Simulation summary

VN (P-6m2), In-on-vanadium substitution, rich limits set by the pure elements or spontaneous vacancies, ignoring other compounds / optB86b-vdW on r²SCAN geometries (remark: not checked against measurements; a structure wasn't relaxed in its final electronic state) / heat of solution of bulk indium at the V-rich limit: 6.81 eV / heat of solution of bulk indium at the N-rich limit: 4.08 eV
reactant complex (RC) for Si(CH3)3(OCH3) + SiCl(OSiH3)3 → SiCl(CH3)3 + Si(OCH3)(OSiH3)3 in the gas phase, singlet; second reactant: a molecular model of a chloride; surface modeled: silica / ωB97X-D3(BJ) / r_Si–O (bond formed during the reaction): 3.35 Å / silicon-oxygen bond order from Mayer analysis for the bond that the reaction forms: 0.00
amorphous In-Ga-Zn oxide (In:Ga:Zn = 1:4:1), Ga atom (bonded to 4 O; 3.77 Å from the defect) at interstitial H (charge +1; as a hydroxyl; nearest metals Ga at 2.3 Å, Ga at 2.6 Å, In at 2.7 Å, Zn at 3.0 Å and Ga at 3.2 Å) / LAK on r²SCAN geometries (remark: such values missed their lab check; a learned potential made the glass) / nuclear quadrupole coupling constant C_Q of ⁷¹Ga: 16.0 MHz
amorphous gallium zinc oxide with an atomic Ga:Zn ratio of 2:1, O atom (bonded to 2 Ga and 2 Zn; to 1 Ga and 2 Zn without the defect; 2.59 Å from the defect) at interstitial H (charge -1; as a hydroxyl; nearest metals Ga at 2.4 Å, Ga at 2.4 Å, Ga at 2.7 Å, Zn at 2.8 Å and Ga at 3.1 Å) / r2SCAN (remark: such values missed their lab check; a learned potential made the glass; metals trap two of the electrons; includes a lasting rearrangement of the glass) / nuclear quadrupole coupling constant C_Q of ¹⁷O: -2.95 MHz / η (EFG): 0.64
indium substituting for hafnium near the interface of amorphous HfO2 on amorphous InGaZn4O7, 2.6 Å into the amorphous HfO2 from interface 1, at a site bonded to 7 O / TASK (remark: one site in one model; a metastable level in HSE06; involves a charge at which the stack's own anions bond to each other; the same calculation in HSE06 missed its lab check) / trap energy ET − EV for the +1/0 transition, with respect to the a-InGaZn4O7 valence band: 0.58 eV
reaction Ti(N(CH3)2)2Cl2* + H* → Ti(N(CH3)2)2Cl* + HCl* on Si/Ti-terminated Ti5Si3(0001) / RPBE//rev-vdW-DF2 (remark: this method puts whole depositions too far uphill; the program warned about an electronic state) / ΔrE for separately adsorbed species: 2.07 eV
wurtzite GaN, F-on-N substitution complexed with a Mn-on-Ga substitution, charge -1, spin 5/2, about C1 symmetry, nucleus: Ga with 4 N at 1.92 to 1.95 Å, 3.24 Å from the atom with the most spin / DD-PBE0 on HSE06 geometries (remark: the isotropic part lacks core polarization) / A_iso(⁶⁹Ga): 10.9 MHz / anisotropic part (A∥ − a_iso)/2 of the ⁶⁹Ga hyperfine interaction: 0.71 MHz
amorphous In-Zn oxide (In:Zn = 2:1), O atom (neighbours Zn at 1.92 Å (which has 4 O), In at 2.04 Å (5 O), In at 2.13 Å (6 O); 3.05 Å from the defect) at an O vacancy holding one H (charge -1; as H on metal; the missing O was bonded to 3 In and 1 Zn; nearest metals In at 1.8 Å, In at 2.3 Å, Zn at 2.7 Å, In at 3.7 Å and In at 3.8 Å) / LAK on r²SCAN geometries (remark: such values missed their lab check; a learned potential made the glass; it may ionize in a larger cell; metals trap two of the electrons, and in HSE06 such forms are almost never as stable as charge +1) / nuclear quadrupole coupling constant C_Q of ¹⁷O: 3.26 MHz / η (EFG): 0.60
the product complex of the gas-phase silylation GaF3 + Si2Cl6 → Ga(SiCl3)F2 + SiCl3F, singlet / ωB97X-D3(BJ) / interatomic distance R(Ga-F) for the bond cleaved during the reaction: 2.25 Å / MBO(Ga–F) for the bond broken during the reaction: 0.15 / length of the Si-Si bond cleaved in the reaction: 4.42 Å / Mayer BO for the Si-Si bond that undergoes cleavage: 0.00 / r_Ga–Si (bond formed during the reaction): 2.37 Å / gallium-silicon bond order from Mayer analysis for the bond that the reaction forms: 0.89
HfS2 (P-3m1) with Nb on 2.08% of the Hf sites (3.1×10²⁰ cm⁻³), bulk layered crystal, periodic array of neutral dopants, at the undoped r2SCAN+rVV10 lattice, site symmetry 2/m, no spin-orbit coupling / LAK on r²SCAN+rVV10 geometries (remark: not checked against measurements; another form is close in energy, and other methods may prefer it) / conduction band velocity normalized to the undoped band's at the level one electron per dopant would reach (corrected for the dopant array's band folding): 0.98 / retained spectral weight (unfolded conduction band, at the level for 1 electron/dopant): 91 % / Nb contribution to the conduction band at the energy reached by filling it with one electron per dopant: 2.8 % / replaced-atom character of the undoped conduction band at the energy corresponding to a filling of one electron per dopant: 1.7 %
Au (Fm-3m), substitutional Mo / PBEsol on r²SCAN geometries (remark: not checked against measurements) / solution energy of Mo relative to bulk Mo: 1.22 eV
hydroxylated (0001) surface of wurtzite-type ZnO, bearing 5.6 bridging OH groups per square nanometre, reaction OH* + NH3 → NH2* + H2O (surface group's replacement), 1.08 nm² cell / HSE06-D3(BJ)//r²SCAN+rVV10 (remark: not checked against measurements; the polar slab has an unscreened field; the product isn't quite the equation's) / transition-state energy relative to the adsorbed state: 0.41 eV / TS energy vs. separated reactants: -0.78 eV / backward barrier from the adsorbed products: 0.01 eV / effective energy barrier including the desorption step (largest climb from any state to any later state): 1.52 eV
SrZrO3 perovskite with 2 Bi on Sr sites and 1 strontium vacancy per 8 f.u., lowest arrangement found, stress-free, space group Pm / PBEsol (remark: not checked against measurements) / minimum Γ-point optical phonon wavenumber (39-atom cell, without LO/TO splitting): 51 1/cm / frequency of the highest zone-center optical mode (39 atoms per cell, no LO/TO splitting): 787 1/cm
cubic GaAs, Ir at an interstitial site, charge +2, spin 1/2, about Cs symmetry, nucleus: As with 4 Ga at 2.45 to 2.46 Å, 6.16 Å from the atom with the most spin, mean of 2 alike / DD-PBE0 on HSE06 geometries (remark: the isotropic part lacks core polarization) / ⁷⁵As isotropic hyperfine coupling constant a_iso: 40.6 MHz / ⁷⁵As dipolar hyperfine coupling A_dip (A∥ = A_iso + 2A_dip): 6.21 MHz
p(2×2) asymmetric-dimer phase of clean Si0.5Ge0.5(100), surface Si atom (bonded to Si and 2 Ge, and to Cl of the adsorbate; 0.6 Å below the adsorbate-free surface's top heavy atom) beside intact adsorbed AlMe2Cl, coverage 0.82 per nm² / r²SCAN ΔSCF on r²SCAN+rVV10 geometries (remark: its lab check passed, but had no case like this; one random arrangement of the alloy; at best metastable, as a reacted form is lower) / Si 2p3/2 core ionization energy (relative to the vacuum level of the surface with no adsorbate, calibrated using one experimental peak): 104.84 eV / Si 2p3/2 binding energy shift relative to the substrate peak: 0.63 eV / Si 2p3/2 initial-state shift vs. the substrate line: 0.52 eV / final-state relaxation term in BE(Si 2p3/2) − BE(substrate Si 2p3/2): 0.11 eV
the reactant complex of the gas-phase protolysis Ir(Me-amd)(CO)2 + HCOOH → Ir(HCOO)(CO)2 + HMe-amd, singlet; HMe-amd: N,N'-dimethylacetamidine, Me-amd: N,N'-dimethylacetamidinate / ωB97X-D3(BJ) / interatomic distance R(Ir-N) for the bond cleaved during the reaction: 2.07 Å / MBO(Ir–N) for the bond broken during the reaction: 1.07 / interatomic distance R(H-O) for the bond cleaved during the reaction: 1.00 Å / MBO(H–O) for the bond broken during the reaction: 0.80 / r_Ir–O (bond formed during the reaction): 3.27 Å / iridium-oxygen bond order from Mayer analysis for the bond that the reaction forms: 0.00